When hexagonal NaMg(CO3)F (space group P-6) is calculated with DFT-r2SCAN, the atomic volume is 11 Å³/atom.
We ran r²SCAN+rVV10 on RbBrCl (space group I4/mmm) and found that its atomic volume is 35 Å³/atom.
When BaAcGaSi3 (space group P3m1) is calculated with DFT-r2SCAN, the atomic volume is 25 Å³/atom.
When orthorhombic ordered Zr0.5Ti0.5H (space group Pmmm) is calculated with DFT-r2SCAN, the atomic volume is 12 Å³/atom.
When DyWN2 (space group C2/m) is calculated with DFT-r2SCAN, the atomic volume is 15 Å³/atom.
When rhombohedral RbPb4Bi3 (space group R-3m) is calculated with DFT-r2SCAN, the atomic volume is 36 Å³/atom.
When hexagonal NaSr3N (space group P63/mmc) is calculated with r²SCAN+rVV10, the atomic volume is 36 Å³/atom.
When orthorhombic Sr2AgBiSe4 (space group Cmmm) is calculated with r²SCAN+rVV10, the atomic volume is 28 Å³/atom.